Simulation summary

| crystal | symmetry | theory | remark | E_form [eV/atom] | measured |
|---|---|---|---|---|---|
| MoS₄VW | Cm | PBEsol | not the ground state | -0.82 | - |
| Be₂Hg₄Se₅Te | Cm | r²SCAN | - | -0.42 | - |
| K₂RbSe₄Ta | I4̄2m | PBEsol | - | -1.03 | - |
| AlAsO₄ | P2₁ | PBEsol | - | -2.00 | AlAsO4 (P3121): formation enthalpy -1431.1 kJ/mol (298.15 K) |
| AlH₆Rb₃ | Fm3̄m | PET-OMat-S (machine-learned potential) | - | -0.22 | - |
| BiGaGe | R3̄m | PBEsol+D3(BJ) | doubtful: it includes the strain energy of another functional's geometry | 0.18 | - |
| AsGeLa₂Pd₂ | P6̄m2 | BEEF-vdW | - | -1.08 | - |
| Ga3Al2P2As3 | R3m | AM05 | doubtful: it includes the strain energy of another functional's geometry | -0.40 | - |
| Mg₂Te₃Zn | P3̄m1 | HSE06 | doubtful: it includes the strain energy of another functional's geometry | -0.71 | - |
| GaPdRuZn | F4̄3m | MACE-MPA-0 (machine-learned potential) | - | -0.39 | - |
| ordered InP₀.₅Sb₀.₅ | Pmc2₁ | PET-OMat-S (machine-learned potential) | - | -0.14 | - |
| Ni₃Rh₂ | Immm | PBEsol | - | 0.06 | - |
| Al₃Cu₂W₃ | P3m1 | PET-OMat-S (machine-learned potential) | - | 0.15 | - |
| Ca₃Lu₂Ni₆Y | Cmmm | r²SCAN | - | -0.18 | - |
| Cu₂GaS₄Tl | I4̄ | r²SCAN | - | -0.52 | - |
| AgI₆LiPb₂ | R3 | PBEsol | - | -0.81 | - |